PBE+D3 predicts that the (001) surface of GeSiO4 in P21 (7.1 Å film) has a VBM depth below vacuum of 8.17 eV.